First-principles data

α-cristobalite SiO₂(101) with single silanols (one OH per surface Si) at 4.9 per nm², reaction O-WF5* + GeH4 → O-WHF4* + GeH3F (ligand swap with a co-reactant; following O-H* + WF6 → O-WF5* + HF; the grafted W is bonded to one O of the surface), periodic surface cell, 1.63 nm² by HSE06-D3(BJ)//r2SCAN+rVV10 (remark: not checked against measurements) => adsorption energy before reaction (negative if bound) -0.32 eV, reaction energy (from the separated reactants to the separated products) 1.18 eV, reaction energy (from the separated reactants to the separated products, at the best site found) 1.19 eV, reaction energy (from the separated reactants to the adsorbed products, before desorption) 0.49 eV, desorption energy of the gaseous product 0.69 eV
Si(100)-(2×1), with one H on each dimer atom, reaction Si-H* + InMe3 → Si-InMe2* + CH4 (ligand exchange on a hydrogen-ended surface), 1.18 nm² cell by rev-vdW-DF2//r2SCAN+rVV10 (remark: not checked against measurements) => adsorption energy before reaction (negative if bound) -0.44 eV, reaction energy (from the separated reactants to the separated products) -1.20 eV, reaction energy (from the separated reactants to the adsorbed products, before desorption) -1.34 eV, desorption energy of the gaseous product 0.14 eV